First-principles data

We ran r2SCAN on PbNb2O6 (space group Pnma) and found that its ΔHf is -2.60 eV per atom.
We ran AMSET (on r2SCAN's bands) on monoclinic BiGa7Al24N32 (space group #8) (wavelength: 405, thickness: 1000, diameter: 30, bias: 2, gap: HSE06, bands: semilocal) and found that its μe in the photodiode is 4.0 cm2/V·s and its hole mobility in the photodiode is 11.7 cm2/V·s.
We ran r2SCAN on LaAuTe2 (space group Pbcm) and found that its calculated direct band gap is 1.17 eV and its calculated electronic band gap Eg with SOC included is 0.82 eV.
When Sc3Al5O12 (space group Ia-3d) is calculated with LDA, the magnetization M is 0.00 μB per atom.
When rhombohedral Ca2Mg7 (space group #166) is calculated with r2SCAN, the magnetization M is 0.00 μB per atom.
We ran HSE06 on hexagonal Cs2S2O6 (space group #186) and found that its calculated direct band gap is 7.05 eV.
When cubic SrNbO3 is calculated with r2SCAN+rVV10, the decomposition energy ΔEd (compound minus competing phases) is 5 meV/atom and the total density of states (TDOS) at EF is 0.24 per eV per atom.
We ran r2SCAN on the (100) surface of Mn4Fe3Al (space group Cm) and found that its surface energy γ is 2.00 J m⁻².
When orthorhombic Mg3In2O6 (space group #26) is calculated with r2SCAN, the calculated VBM–CBM gap is 2.75 eV.
We ran r2SCAN on the (101) orthorhombic BaAg surface (space group #62) and found that its WF is 2.19 eV.
We ran r2SCAN on millerite (NiS) (space group R3m) and found that its ΔHf is -0.45 eV per atom. As measured, it has a formation enthalpy of -82 kJ/mol (millerite, 298.15 K).
We ran r2SCAN+rVV10 on a neutral S vacancy defect (Vac_S) in trigonal HgPt2S3 (space group #164) (S-rich growth conditions) and found that its ΔEf is 2.55 eV.
We ran r2SCAN on PbBi4S7 (space group C2/m) and found that its magnetization M is 0.00 μB per atom.
When tetragonal Be2SnSiAs4 (space group #82) is calculated with r2SCAN+rVV10, the magnetization M is 0.00 μB per atom.
When the (116) surface of Mg4In2N (space group I41/amd) is calculated with r2SCAN, the WF is 3.95 eV.
We ran HSE06 on triclinic Ag2CrF8 (space group #2) and found that its calculated VBM–CBM gap is 1.94 eV.
When triclinic HfTe7Se8O32 (space group #1) is calculated with r2SCANh, the ΔHf is -1.04 eV per atom.
We ran r2SCAN+rVV10 on tetragonal ordered MgTe0.75S0.25 (space group #121) and found that its V/N is 30.3 A^3/atom.
When the (02-21) rhombohedral YCuAl2 surface (space group #166) is calculated with r2SCAN, the r2SCAN-calculated energy of nondissociative adsorption of CH4 is -0.33 eV.
When a neutral O vacancy defect (Vac_O) in beta-ZnMoO4 (O-rich growth conditions) is calculated with r2SCAN, the ΔEf is 4.40 eV.
When tetragonal Hf2ReGa (space group #123) is calculated with r2SCAN, the minimum swap energy ΔE_swap over pairs of unlike atoms is 0.55 eV.
When hexagonal CoOs7 (space group #187) is calculated with r2SCAN, the density is 21.20 g/cm³, the decomposition energy ΔEd (compound minus competing phases) is 82 meV/atom, the cohesive energy is 7.61 eV per atom and the total density of states (TDOS) at EF is 0.69 per eV per atom.
We ran r2SCAN+U on triclinic W7Sb(P2O7)8 (space group #2) and found that its shear modulus G is 42 GPa and its elastic modulus is 102 GPa.
When rock-salt HfN (space group #225) is calculated with LDA, the shear modulus G is 176 GPa and the elastic modulus is 443 GPa. In the lab, it shows a shear modulus of 141 GPa (isotropic average) and a Young's modulus of 420 GPa (ceramic, 298 K, stoichiometric, porosity unknown).